Computed values

formula	space group	system	functional	remark	result	expt.
InScO$_3$	R32	neutral Sc vacancy, 40-atom cell	PBE	-	net spin magnetization integrated over the cell 2.999 μB; max. atomic spin moment m$_s$ 0.397 μB	-
NiCu5	C2/m	(010) surface, 11.3 Å film	PBEsol	-	avg. NN distance r$_{NN}$ 2.464 Å; geometric slab thickness excluding atomic radii 9.913 Å; closest atom–atom distance 2.437 Å	-
V$_2$SnMoO$_8$	Immm	-	PBEsol	-	magnetic moment 0.3 μB/atom	-
Sc$_3$AlIn$_2$N$_6$	C2/m	-	MACE-MPA-0 (machine-learned potential)	-	bulk modulus B 185 GPa	-
GeSi3	P3m1	neutral Ge vacancy (site 1 of 3), 48-atom cell	PBEsol	-	mean radial displacement of the defect's first coordination shell (positive outward) -0.337 Å; largest host-atom relaxation distance 0.367 Å	-
HfSSe	P3m1	sheet, 1 layer	PBE+D3(BJ)	-	cleavage energy E$_{cl}$ 0.4 J m⁻²	-
AgAl$_6$(100) surface	C2/m	4.3 Å film	PBE	-	electronic density of states near the Fermi level (within about 0.2 eV) 0.519 states/eV per atom	-
ZrO$_2$(100) surface	P4$_2$/nmc	5.4 Å film	LAK	-	EA 2.0 eV	ZrO2 (phase not stated): electron affinity = 2.07 eV
Hf$_2$CN	P$\bar{3}$m1	-	r²SCAN	-	electronic density of states near the Fermi level (within about 0.2 eV) 0.263 states/eV per atom; ⟨v$_F$⟩ 5.975 10⁵ m/s	-
GaSe	-	Sn substituting for Ga in a sheet, 1 in 18	LDA	doubtful	net spin magnetization integrated over the cell 0.499 μB; max. atomic spin moment m$_s$ 0.071 μB	-
B2 GaCo(110) surface	Pm$\bar{3}$m	8.2 Å film	LDA (VWN)	doubtful: it includes the strain energy of another functional's geometry	surface formation energy 2.0 J m⁻²	-
LaAg2	Fd-3m	-	vdW-DF-C09	-	electronic density of states near the Fermi level (within about 0.4 eV) 0.992 states/eV per atom	-